| compound | symmetry | theory | formation energy per atom [eV per atom] |
|---|---|---|---|
| Cr1 F7 V1 | C222_1, No. 20 | r2SCAN+U+rVV10 | -3.00 |
| As1 Sb1 Zr1 | Pnnm, No. 58 | r2SCAN+rVV10 | -0.79 |
| Cu1 Fe1 Ge2 Lu1 | I-4m2, No. 119 | GGA-PBEsol | -0.43 |
| Al1 O5 Sc1 Si1 | P2_1/c, No. 14 | r²SCAN | -3.24 |
| Cr1 Te1 | P4/nmm, No. 129 | r2SCAN+rVV10 | -0.15 |
| Hf1 Ni2 S6 Zr1 | P312, No. 149 | r²SCAN | -1.19 |
| N3 Sn1 Sr2 Y1 | P2_1/m, No. 11 | r²SCAN | -1.00 |
| LiAsSe2 | Cc | r2SCAN+rVV10 | -0.64 |
| Be1 Mo1 N4 W1 Zn1 | R3m, No. 160 | r²SCAN | -0.67 |
| Pd2Au2MoTe5 | P312 | r2SCAN+rVV10 | -0.15 |
| Cr1 F8 V1 | P-1, No. 2 | r2SCAN+U+rVV10 | -2.88 |
| GeTaO4 | P212121 | r²SCAN | -2.41 |
| Rb8Sr6Lu6SnTe7O42 | P-1 | r²SCAN | -2.37 |
| Bi2 Ir1 O5 | P1, No. 1 | r2SCAN+rVV10 | -1.18 |
| La4 P1 Zn5 | P-3m1, No. 164 | r²SCAN | -0.53 |
| Co4 Ge2 Mn1 Ti1 | I4_1/amd, No. 141 | r²SCAN | -0.39 |